formula & space group & system & theory & remark & result \\
\hline
Zn$_5$Hg$_2$S$_6$Te & No. 160 & fluorine-for-sulfur substitution (site 2 of 6), 1 out of 18 & r2SCAN+D3(BJ)-ATM & doubtful & cell spin magnetic moment 0.425 μ_B; largest local spin magnetic moment μ$_{spin}$ 0.033 μ_B \\
beta-mercuric sulfide & - & palladium-for-mercury substitution, 1 out of 16 & r2SCAN+rVV10 & - & cell spin magnetic moment 2.074 μ_B; largest local spin magnetic moment μ$_{spin}$ 0.809 μ_B \\
La2WO6 & P21/c & Cl substituting for O (site 2 of 3), 8.33% Cl & TASK & - & cell spin magnetic moment 1 μ_B \\
Ta$_2$Ba$_2$O$_7$ & No. 63 & neutral barium vacancy (6-fold site), periodic cell with 44 atoms & PBEsol & - & cell spin magnetic moment 2 μ_B; largest local spin magnetic moment μ$_{spin}$ 0.200 μ_B \\